With LDA on r²SCAN+rVV10 geometries, we obtain for an m-ZrO2 (-111) slab in vacuum (P21/c, 6 cation layers) (bare, doped with 1 N for O and 1 F for O per 44 Å² cell, dopants in the second cation layer) (remark: not checked against measurements) a solution energy of nitrogen for host + HF + NH3 → N-doped host + H2O of 1.449 eV per N and a dopant-induced shift in the vacuum-level step ΔE_vac (dopant side minus far side) of 0.08 eV. Calculations on a free-standing (001) film of 6 cation layers cut from monoclinic (P21/c) HfO2 (2×1 cell, bare, doped with 1 N for O and 1 F for O per 53 Å² cell, dopants in the middle layers) with r²SCAN on r²SCAN+rVV10 geometries (remark: not checked against measurements) yield a solution energy of nitrogen for host + HF + NH3 → N-doped host + H2O of 1.972 eV per N and a doping-induced change in vacuum-level offset (absolute value) of 0.46 eV. Calculations on an isolated slab with 6 metal-atom layers built from bulk antipolar Pbca Hf0.5Zr0.5O2 in the (001) orientation (indexed on a 10.0 × 5.2 × 5.1 Å cell, Hf and Zr in alternate planes, bare, doped with 2 N for O and 1 O vacancy per 53 Å² cell, dopants in the middle layers) with PBEsol on r²SCAN+rVV10 geometries (remark: not checked against measurements; the doped film is only metastable; includes a lasting rearrangement of the host; includes a rearrangement of a face) yield a N solution energy E_sol (NH3 as source, H2O as by-product) of 2.706 eV per N and a doping-induced change in vacuum-level offset (absolute value) of 0.44 eV. With one-shot HSE06 on r²SCAN+rVV10 orbitals and geometries, we obtain for a substrate-free SnO2 film (tetragonal rutile, P42/mnm) with (110) orientation and 6 layers of cations ((2×1) surface supercell, unpassivated, 2 N_O + 1 V_O per 43 Å², dopants in the subsurface (second) cation layer) (remark: not checked against measurements) a N solution energy E_sol (NH3 as source, H2O as by-product) of 2.665 eV per N.